Simulation summary

| Compound | System | Theory | Remark | Excess specific resistance relative to the clean boundary [fΩ m²] | Specific resistance [fΩ m²] | Average reflection probability R [%] | Landauer–Büttiker conductance per unit area [×10¹⁵ S/m²] |
|---|---|---|---|---|---|---|---|
| O at the Σ3 (112)[1-10] symmetric tilt grain boundary (coherent twin) in bcc Mo | interstitial, 8.22 solute atoms per nm² | LAK + Landauer transport | the same calculation in r2SCAN missed its lab check on pure metals' clean boundaries; may not be converged | 0.591 | 1.27 | 59.4 | 0.4683 |